Computed values

[r²SCAN] Ta2GaSb3 (space group P-4m2): electron occupation of the 5d subshell per tantalum atom = 4.3, DOS-weighted average of E − E_F over occupied Ta 5d states = -2.72 eV, electron occupation of the 4s subshell per gallium atom = 1.1, DOS-weighted average of E − E_F over occupied Ga 4s states = -7.33 eV, electron occupation of the 4p subshell per gallium atom = 2.3, electron occupation of the 5s subshell per antimony atom = 1.5
[r²SCAN] Nb6MnFe (space group I4/mmm): electron occupation of the 4d subshell per niobium atom = 4.3, DOS-weighted average of E − E_F over occupied Nb 4d states = -1.94 eV, electron occupation of the 3d subshell per manganese atom = 5.7, DOS-weighted average of E − E_F over occupied Mn 3d states = -2.23 eV, electron occupation of the 3d subshell per iron atom = 6.7, DOS-weighted average of E − E_F over occupied Fe 3d states = -2.35 eV
[r²SCAN] Ba5Ga2Al3Sn intermetallic (space group P-6m2): electron occupation of the 3p subshell per aluminum atom = 2.5, DOS-weighted average of E − E_F over occupied Al 3p states = -2.51 eV, electron occupation of the 5s subshell per tin atom = 1.7, DOS-weighted average of E − E_F over occupied Sn 5s states = -6.22 eV, electron occupation of the 5p subshell per tin atom = 4.3, DOS-weighted average of E − E_F over occupied Sn 5p states = -0.86 eV
[r²SCAN] Ba2Mg6In3 (space group P-62m): electron occupation of the 5p subshell per barium atom = 6.0, DOS-weighted average of E − E_F over occupied Ba 5p states = -13.80 eV, electron occupation of the 5s subshell per indium atom = 1.7, DOS-weighted average of E − E_F over occupied In 5s states = -5.28 eV, electron occupation of the 5p subshell per indium atom = 3.5, DOS-weighted average of E − E_F over occupied In 5p states = -1.35 eV